First-principles data

formula  symmetry  system  functional  calculated absolute deviation of the G₀W₀ quasiparticle gap from 0.8 eV [eV]
CaSnS2  P4/nmm  start: r²SCAN  derived from G0W0@r2SCAN  0.04